Compound, System, Theory, Remark, Result
w-ZnO with Na at 8.33% of the metal sites and charge-balancing vacancies at 4.17% of the O sites, "zero external stress, random alloy modelled by one Zn44Na4O46 SQS", HSE06 on r²SCAN+rVV10 geometries, this method missed its lab check, computed energy gap (counting any defect levels) 2.26 eV
rs-AlN with 4.17 cation% In and 4.17 cation% Y, "zero external stress, random alloy modelled by one Al44In2Y2N48 SQS", LDA, the same calculation in HSE06 missed its lab check, computed energy gap (counting any defect levels) 3.68 eV
"zinc-doped Hf0.5Zr0.5O2 in the polar Pca2_1 phase, Zn on 3.12% of cation sites with compensating V_O on 1.56% of O sites", "(111)-oriented film at +2% biaxial strain, single Zr16Hf15ZnO63 special quasirandom structure", HSE06 on r²SCAN+rVV10 geometries, not checked against measurements, computed energy gap (counting any defect levels) 5.12 eV
w-ZnO:Co with Co at 8.33% of cation sites, "zero external stress, random alloy modelled by one Zn44Co4O48 SQS", HSE06 on r²SCAN+rVV10 geometries, "this method missed its lab check; a structure has almost no gap, so the k-mesh may be too coarse", computed energy gap (counting any defect levels) 1.96 eV
wurtzite ZnO with Sc on 12.5% of the cation sites and compensating vacancies on 6.25% of the cation sites, "stress-free, one quasi-random Zn39Sc6O48 cell", HSE06 on r²SCAN+rVV10 geometries, this method missed its lab check, computed energy gap (counting any defect levels) 2.93 eV
polar orthorhombic (Pca21) ZrO2 with Zn on 6.25% of the cation sites and W on 6.25% of the cation sites, "stress-free cell, one SQS of composition Zr28Zn2W2O64, uniform +P to -P reversal, polar ↔ spacer layers", HSE06 on r²SCAN+rVV10 geometries, the band's highest image may be no saddle; another path to the same state is lower, computed energy gap (at the transition state) 4.23 eV
"Be-substituted wurtzite SrO (1 Be replacing Sr, 16 formula units)", "SG P1, stress = 0", HSE06 on r²SCAN+rVV10 geometries, not checked against measurements; the wurtzite cell's phonons weren't tested, computed energy gap 3.98 eV
"zinc and tungsten co-doped zinc blende GaN, 12.5 at.% Zn and 4.17 at.% W on the cation sublattice", "zero external stress, random alloy modelled by one Ga40Zn6W2N48 SQS", r²SCAN+rVV10, the same calculation in HSE06 missed its lab check, computed energy gap (counting any defect levels) 1.04 eV
B1-phase Zn0.67Mg0.33O with Y occupying 12.5% of the cation sites and 6.25% of the cation sites vacant for charge compensation, "zero external stress, random alloy modelled by one Zn23Mg16Y6O48 SQS", HSE06 on r²SCAN+rVV10 geometries, this method missed its lab check, computed energy gap (counting any defect levels) 3.76 eV
"barium-doped Hf0.75Zr0.25O2 in the polar Pca2_1 phase, Ba on 3.12% of cation sites with compensating V_O on 1.56% of O sites", "stress-free cell, one SQS of composition Hf23Zr8BaO63, uniform +P to -P reversal, polar ↔ spacer layers", HSE06 on r²SCAN+rVV10 geometries, another path to the same state is lower, computed energy gap (at the transition state) 5.43 eV
wurtzite Al0.67Sc0.33N with Mg on 4.17% of the cation sites and Si on 4.17% of the cation sites, "stress-free, one quasi-random Al28Sc16Si2Mg2N48 cell, lowest unconstrained path found for polarization reversal in 48 formula units", HSE06 on r²SCAN+rVV10 geometries, -, computed energy gap (at the transition state) 3.92 eV
"GaN (wurtzite), Sr content 4.17% and Ti content 4.17% of cation sites", "cell relaxed to zero stress, single Ga44Sr2Ti2N48 SQS, lowest-energy polarization inversion path found with no imposed uniformity, 48 f.u.", HSE06 on r²SCAN+rVV10 geometries, -, computed energy gap (at the transition state) 2.77 eV
bilayer of PtSSe (S-Pt-Se from the bottom) in AbC AbC stacking, "bottom-up stacking notation, uppercase anions", rev-vdW-DF2 with spin-orbit coupling, not checked against measurements, computed energy gap 0.44 eV
antipolar orthorhombic (Pbca) ZrO2, "clamped to the polar phase's (101) plane at -2% biaxial strain, in its own lowest orientation", LDA, not checked against measurements, computed energy gap 3.85 eV
layered hexagonal (held flat) AlN with Y on 8.33% of the cation sites, "clamped to the wurtzite phase's (0001) plane at +2% biaxial strain, one quasi-random Al44Y4N48 cell", r²SCAN+rVV10, the same calculation in HSE06 missed its lab check, computed energy gap (counting any defect levels) 3.12 eV
monoclinic (P21/c) Hf0.5Zr0.5O2 with Gd on 12.5% of the cation sites and F on 6.25% of the anion sites, "stress-free, one quasi-random Hf14Zr14Gd4O60F4 cell", HSE, not checked against measurements; 4f levels left out, computed energy gap (counting any defect levels) 5.62 eV
polar orthorhombic (Pca21) Hf0.5Zr0.5O2 with Sc on 12.5% of the cation sites and Mo on 6.25% of the cation sites, "cell relaxed to zero stress, single Hf13Zr13Sc4Mo2O64 SQS, all units switched together through Pbcm, oxygen penetrating the cation planes", HSE06 on r²SCAN+rVV10 geometries, -, computed energy gap (at the transition state) 2.47 eV
"monoclinic HfO2 (space group P21/c) in which yttrium substitutes for 12.5% of the cations, filling one by one consecutive cation layers normal to b of the polar phase, and 3.12% of the oxygen sites are left empty to compensate", Hf28Y4O62 cell at its equilibrium lattice parameters, HSE06 on r²SCAN+rVV10 geometries, not checked against measurements, computed energy gap (counting any defect levels) 5.15 eV
"titanium-doped Hf0.75Zr0.25O2 in the polar Pca2_1 phase, Ti on 6.25% of cation sites", "zero external stress, random alloy modelled by one Hf23Zr7Ti2O64 SQS", r²SCAN+rVV10, not checked against measurements, computed energy gap (counting any defect levels) 3.38 eV
"GaN (wurtzite), Zn content 16.7% and Hf content 16.7% of cation sites", "(0001) film under +2% biaxial strain, one quasirandom Ga32Zn8Hf8N48 supercell, lowest of the unconstrained polarization-reversal paths found, 48 f.u. reversed", HSE06 on r²SCAN+rVV10 geometries, -, computed energy gap (at the transition state) 2.46 eV
"sodium and indium co-doped zinc blende ZnO, 16.7 at.% Na and 16.7 at.% In on the cation sublattice", "zero external stress, random alloy modelled by one Zn32Na8In8O48 SQS", r²SCAN, the same calculation in HSE06 missed its lab check, computed energy gap (counting any defect levels) 0.70 eV
layered hexagonal (held flat) AlN with Mg on 8.33% of the cation sites and Si on 8.33% of the cation sites, "clamped to the wurtzite phase's (0001) plane at -2% biaxial strain, one quasi-random Al40Mg4Si4N48 cell", HSE06 on r²SCAN+rVV10 geometries, this method missed its lab check, computed energy gap (counting any defect levels) 4.67 eV
nonpolar orthorhombic Pbcn polymorph of HfO2 in which Sc occupies 6.25% of the metal positions and H occupies 3.12% of the anion positions, "zero external stress, random alloy modelled by one Hf30Sc2O62H2 SQS", r²SCAN, not checked against measurements, computed energy gap (counting any defect levels) 5.20 eV
"lanthanum-doped HfO2 in the polar Pca2_1 phase, La on 6.25% of cation sites with compensating V_O on 1.56% of O sites", "ε = +2% (biaxial), (111) film, Hf30La2O63 SQS supercell, uniform P reversal, spacer and polar layers trading places", HSE06 on r²SCAN+rVV10 geometries, another path to the same state is lower, computed energy gap (at the transition state) 5.22 eV